Q: What does G0W0 from r2SCAN give for ThLa$_2$GeSe$_3$ [#9] (start: r²SCAN)?
A: The smallest vertical quasi-particle gap at the G₀W₀ level with an r²SCAN reference is 0.78 eV and the E$_g$,dir − E$_g$ (G0W0 on r2SCAN) is 0.14 eV.